Simulation summary

H interstitial in 1:1:2 (In:Ga:Zn) amorphous In-Ga-Zn oxide (q = -1, O–H group with O–Zn = 1.95, 2.13 Å, O–In = 2.22 Å, H···O = 1.7 Å to the next O) was studied in r2SCAN meta-GGA (remark: a learned potential made the glass; this method's wavenumbers just missed their lab check), where its O-H stretching vibration wavenumber without anharmonic correction equals 3095 1/cm, its oxygen–hydrogen bond length equals 0.996 Å and its QB(H) equals 0.60 e.

low-density a-InGaZnO4 (5.24 g/cm³) with interstitial H (-1 charge state, Ga–OH–Zn hydroxyl, d(Ga–O) = 1.96 Å, d(Zn–O) = 1.98 Å, d(H···O) = 2.41 Å to the next O) was studied in r2SCAN meta-GGA (remark: a learned potential made the glass; this method's wavenumbers just missed their lab check), where its O-H stretching vibration wavenumber without anharmonic correction equals 3703 1/cm, its oxygen–hydrogen bond length equals 0.968 Å and its QB(H) equals 0.59 e.

Within r2SCAN meta-GGA, H_i defect in amorphous In-Zn oxide, cation ratio In:Zn = 1:5 (charge +1, hydroxyl O bonded to Zn at 1.99, 2.15 and 2.18 Å, next O at 1.73 Å from H) (remark: a learned potential made the glass; this method's wavenumbers just missed their lab check) is found to have an O-H stretching vibration wavenumber without anharmonic correction of 3116 1/cm, an oxygen–hydrogen bond length of 0.997 Å and a QB(H) of 0.60 e.

H_i defect in amorphous In-Zn oxide, cation ratio In:Zn = 2:1 (charge -1, hydroxyl O bonded to In at 2.19, 2.29 and 2.43 Å, next O at 1.66 Å from H) was studied in r2SCAN meta-GGA (remark: a learned potential made the glass; this method's wavenumbers just missed their lab check), where its O-H stretching vibration wavenumber without anharmonic correction equals 3019 1/cm, its oxygen–hydrogen bond length equals 1.000 Å and its QB(H) equals 0.61 e.

interstitial H in amorphous In-Zn oxide (In:Zn = 1:3) (charge -1, as a hydroxyl whose O is bonded to Zn at 1.96 Å, Zn at 2.06 Å, In at 2.27 Å, with the next O 1.59 Å from H) was studied in r2SCAN meta-GGA (remark: a learned potential made the glass; this method's wavenumbers just missed their lab check), where its O-H stretching vibration wavenumber without anharmonic correction equals 2886 1/cm, its oxygen–hydrogen bond length equals 1.007 Å and its QB(H) equals 0.61 e.

Within r2SCAN meta-GGA, H interstitial in 1:2:1 (In:Ga:Zn) amorphous In-Ga-Zn oxide (+1 charge, hydroxyl H on an O linked to In at 2.21, 2.25 Å, next O at 1.9 Å from H) (remark: a learned potential made the glass; this method's wavenumbers just missed their lab check) is found to have an O-H stretching vibration wavenumber without anharmonic correction of 3477 1/cm, an oxygen–hydrogen bond length of 0.977 Å and a QB(H) of 0.58 e.

Within r2SCAN meta-GGA, H_i in amorphous In2O3 (charge -1, hydroxyl O bonded to In at 2.19, 2.27 and 2.29 Å, next O at 2.18 Å from H) (remark: a learned potential made the glass; this method's wavenumbers just missed their lab check) is found to have an O-H stretching vibration wavenumber without anharmonic correction of 3624 1/cm, an oxygen–hydrogen bond length of 0.973 Å and a QB(H) of 0.61 e.

H interstitial in 1:4:1 (In:Ga:Zn) amorphous In-Ga-Zn oxide (-1 charge state, Ga–OH–In hydroxyl, d(Ga–O) = 2.06 Å, d(In–O) = 2.12 Å, d(H···O) = 1.7 Å to the next O) was studied in r2SCAN meta-GGA (remark: a learned potential made the glass; this method's wavenumbers just missed their lab check), where its O-H stretching vibration wavenumber without anharmonic correction equals 3111 1/cm, its oxygen–hydrogen bond length equals 0.993 Å and its QB(H) equals 0.60 e.

Within r2SCAN meta-GGA, H_i defect in amorphous In-Ga oxide, cation ratio In:Ga = 1:2 (+1 charge, hydroxyl H on an O linked to Ga at 1.87, 1.96 Å, next O at 2.17 Å from H) (remark: a learned potential made the glass; this method's wavenumbers just missed their lab check) is found to have an O-H stretching vibration wavenumber without anharmonic correction of 3568 1/cm, an oxygen–hydrogen bond length of 0.976 Å and a QB(H) of 0.64 e.

H_i defect in amorphous In-Ga oxide, cation ratio In:Ga = 2:1 (-1 charge, hydroxyl H on an O linked to In at 2.16, 2.21 Å, next O at 2.02 Å from H) was studied in r2SCAN meta-GGA (remark: a learned potential made the glass; this method's wavenumbers just missed their lab check), where its O-H stretching vibration wavenumber without anharmonic correction equals 3612 1/cm, its oxygen–hydrogen bond length equals 0.971 Å and its QB(H) equals 0.60 e.

interstitial H in amorphous In-Ga-Zn oxide (In:Ga:Zn = 2:1:1) (charge +1, as a hydroxyl whose O is bonded to Zn at 2.10 Å, In at 2.21 Å, In at 2.28 Å, with the next O 1.59 Å from H) was studied in r2SCAN meta-GGA (remark: a learned potential made the glass; this method's wavenumbers just missed their lab check), where its O-H stretching vibration wavenumber without anharmonic correction equals 2879 1/cm, its oxygen–hydrogen bond length equals 1.007 Å and its QB(H) equals 0.63 e.

interstitial H in amorphous In-Ga-Zn oxide (In:Ga:Zn = 2:1:3) (charge +1, as a hydroxyl whose O is bonded to Zn at 1.98 Å, Zn at 2.00 Å, Zn at 2.09 Å, with the next O 1.47 Å from H) was studied in r2SCAN meta-GGA (remark: a learned potential made the glass; this method's wavenumbers just missed their lab check), where its O-H stretching vibration wavenumber without anharmonic correction equals 2604 1/cm, its oxygen–hydrogen bond length equals 1.022 Å and its QB(H) equals 0.63 e.

Within r2SCAN meta-GGA, interstitial H in amorphous In-Ga-Zn oxide (In:Ga:Zn = 5:1:6) (charge -1, as a hydroxyl whose O is bonded to Zn at 2.15 Å, Zn at 2.20 Å, In at 2.25 Å, In at 2.61 Å, with the next O 1.63 Å from H) (remark: a learned potential made the glass; this method's wavenumbers just missed their lab check) is found to have an O-H stretching vibration wavenumber without anharmonic correction of 3066 1/cm, an oxygen–hydrogen bond length of 0.998 Å and a QB(H) of 0.60 e.

Within r2SCAN meta-GGA, interstitial H in amorphous In-Ga-Zn oxide (In:Ga:Zn = 3:1:2) (charge -1, as a hydroxyl whose O is bonded to Ga at 1.92 Å, Zn at 2.21 Å, In at 2.23 Å, with the next O 1.66 Å from H) (remark: a learned potential made the glass; this method's wavenumbers just missed their lab check) is found to have an O-H stretching vibration wavenumber without anharmonic correction of 2923 1/cm, an oxygen–hydrogen bond length of 1.007 Å and a QB(H) of 0.62 e.

interstitial H in amorphous In-Ga-Zn oxide (In:Ga:Zn = 3:1:1) (charge +1, as a hydroxyl whose O is bonded to Zn at 1.96 Å, Zn at 2.06 Å, In at 2.22 Å, with the next O 1.82 Å from H) was studied in r2SCAN meta-GGA (remark: a learned potential made the glass; this method's wavenumbers just missed their lab check), where its O-H stretching vibration wavenumber without anharmonic correction equals 3360 1/cm, its oxygen–hydrogen bond length equals 0.984 Å and its QB(H) equals 0.61 e.

H_i defect in amorphous Ga-Zn oxide, cation ratio Ga:Zn = 5:1 (-1 charge, hydroxyl H on an O linked to Ga at 1.88, 2.10 Å, next O at 2.29 Å from H) was studied in r2SCAN meta-GGA (remark: a learned potential made the glass; this method's wavenumbers just missed their lab check), where its O-H stretching vibration wavenumber without anharmonic correction equals 3669 1/cm, its oxygen–hydrogen bond length equals 0.970 Å and its QB(H) equals 0.60 e.

H_i defect in amorphous In-Zn oxide, cation ratio In:Zn = 1:1 (q = +1, O–H group with O–Zn = 2.00, 2.04 Å, O–In = 2.35 Å, H···O = 1.99 Å to the next O) was studied in r2SCAN meta-GGA (remark: a learned potential made the glass; this method's wavenumbers just missed their lab check), where its O-H stretching vibration wavenumber without anharmonic correction equals 3536 1/cm, its oxygen–hydrogen bond length equals 0.975 Å and its QB(H) equals 0.58 e.

Within r2SCAN meta-GGA, H_i defect in amorphous Ga-Zn oxide, cation ratio Ga:Zn = 1:1 (charge -1 (hydroxyl), O–Ga bond length 1.93 Å, O–Zn 1.98 and 2.31 Å, H to next O 2.34 Å) (remark: a learned potential made the glass; this method's wavenumbers just missed their lab check) is found to have an O-H stretching vibration wavenumber without anharmonic correction of 3620 1/cm, an oxygen–hydrogen bond length of 0.972 Å and a QB(H) of 0.58 e.

H interstitial in 10:1:1 (In:Ga:Zn) amorphous In-Ga-Zn oxide (+1 charge, hydroxyl H on an O linked to In at 2.14, 2.17 Å, next O at 2.52 Å from H) was studied in r2SCAN meta-GGA (remark: a learned potential made the glass; this method's wavenumbers just missed their lab check), where its O-H stretching vibration wavenumber without anharmonic correction equals 3732 1/cm, its oxygen–hydrogen bond length equals 0.966 Å and its QB(H) equals 0.60 e.

H_i in amorphous Ga2O3 (-1 charge, hydroxyl H on an O linked to Ga at 1.88, 2.08 Å, next O at 2.3 Å from H) was studied in r2SCAN meta-GGA (remark: a learned potential made the glass; this method's wavenumbers just missed their lab check), where its O-H stretching vibration wavenumber without anharmonic correction equals 3708 1/cm, its oxygen–hydrogen bond length equals 0.968 Å and its QB(H) equals 0.59 e.

H interstitial in 1:3:6 (In:Ga:Zn) amorphous In-Ga-Zn oxide (-1 charge state, Ga–OH–Zn hydroxyl, d(Ga–O) = 1.88 Å, d(Zn–O) = 2.03 Å, d(H···O) = 1.96 Å to the next O) was studied in r2SCAN meta-GGA (remark: a learned potential made the glass; this method's wavenumbers just missed their lab check), where its O-H stretching vibration wavenumber without anharmonic correction equals 3355 1/cm, its oxygen–hydrogen bond length equals 0.985 Å and its QB(H) equals 0.60 e.

H interstitial in 1:3:2 (In:Ga:Zn) amorphous In-Ga-Zn oxide (+1 charge state, Ga–OH–In hydroxyl, d(Ga–O) = 1.88 Å, d(In–O) = 2.14 Å, d(H···O) = 1.65 Å to the next O) was studied in r2SCAN meta-GGA (remark: a learned potential made the glass; this method's wavenumbers just missed their lab check), where its O-H stretching vibration wavenumber without anharmonic correction equals 2887 1/cm, its oxygen–hydrogen bond length equals 1.007 Å and its QB(H) equals 0.64 e.

Within r2SCAN meta-GGA, interstitial H in amorphous Ga-Zn oxide (Ga:Zn = 1:5) (charge -1, as a hydroxyl whose O is bonded to Zn at 2.00 Å, Zn at 2.01 Å, Zn at 2.04 Å, with the next O 2.38 Å from H) (remark: a learned potential made the glass; this method's wavenumbers just missed their lab check) is found to have an O-H stretching vibration wavenumber without anharmonic correction of 3515 1/cm, an oxygen–hydrogen bond length of 0.975 Å and a QB(H) of 0.55 e.

H_i defect in amorphous In-Zn oxide, cation ratio In:Zn = 1:2 (+1 charge, hydroxyl H on an O linked to In at 2.09, 2.17 Å, next O at 1.8 Å from H) was studied in r2SCAN meta-GGA (remark: a learned potential made the glass; this method's wavenumbers just missed their lab check), where its O-H stretching vibration wavenumber without anharmonic correction equals 3395 1/cm, its oxygen–hydrogen bond length equals 0.980 Å and its QB(H) equals 0.61 e.

Within r2SCAN meta-GGA, H interstitial in 4:2:3 (In:Ga:Zn) amorphous In-Ga-Zn oxide (q = -1, O–H group with O–Zn = 1.99, 2.06 Å, O–In = 2.30 Å, H···O = 2.12 Å to the next O) (remark: a learned potential made the glass; this method's wavenumbers just missed their lab check) is found to have an O-H stretching vibration wavenumber without anharmonic correction of 3538 1/cm, an oxygen–hydrogen bond length of 0.976 Å and a QB(H) of 0.61 e.

Within r2SCAN meta-GGA, H interstitial in 4:1:1 (In:Ga:Zn) amorphous In-Ga-Zn oxide (charge +1, hydroxyl O bonded to In at 2.20, 2.21 and 2.38 Å, next O at 2.47 Å from H) (remark: a learned potential made the glass; this method's wavenumbers just missed their lab check) is found to have an O-H stretching vibration wavenumber without anharmonic correction of 3726 1/cm, an oxygen–hydrogen bond length of 0.967 Å and a QB(H) of 0.57 e.

Within r2SCAN meta-GGA, H_i defect in amorphous Ga-Zn oxide, cation ratio Ga:Zn = 2:1 (-1 charge state, Ga–OH–Zn hydroxyl, d(Ga–O) = 1.88 Å, d(Zn–O) = 2.01 Å, d(H···O) = 2.18 Å to the next O) (remark: a learned potential made the glass; this method's wavenumbers just missed their lab check) is found to have an O-H stretching vibration wavenumber without anharmonic correction of 3624 1/cm, an oxygen–hydrogen bond length of 0.972 Å and a QB(H) of 0.60 e.

Within r2SCAN meta-GGA, H interstitial in 4:1:1 (In:Ga:Sn) amorphous In-Ga-Sn oxide (-1 charge state, Ga–OH–In hydroxyl, d(Ga–O) = 2.06 Å, d(In–O) = 2.27 Å, d(H···O) = 1.82 Å to the next O) (remark: a learned potential made the glass; this method's wavenumbers just missed their lab check) is found to have an O-H stretching vibration wavenumber without anharmonic correction of 3234 1/cm, an oxygen–hydrogen bond length of 0.991 Å and a QB(H) of 0.60 e.

Within r2SCAN meta-GGA, H_i defect in amorphous In-Ga oxide, cation ratio In:Ga = 1:5 (+1 charge, hydroxyl H on an O linked to Ga at 1.89, 2.00 Å, next O at 2.27 Å from H) (remark: a learned potential made the glass; this method's wavenumbers just missed their lab check) is found to have an O-H stretching vibration wavenumber without anharmonic correction of 3705 1/cm, an oxygen–hydrogen bond length of 0.967 Å and a QB(H) of 0.59 e.

Within r2SCAN meta-GGA, interstitial H in amorphous In-Ga oxide (In:Ga = 3:1) (charge -1, as a hydroxyl whose O is bonded to In at 2.08 Å, In at 2.24 Å, with the next O 1.7 Å from H) (remark: a learned potential made the glass; this method's wavenumbers just missed their lab check) is found to have an O-H stretching vibration wavenumber without anharmonic correction of 3209 1/cm, an oxygen–hydrogen bond length of 0.990 Å and a QB(H) of 0.62 e.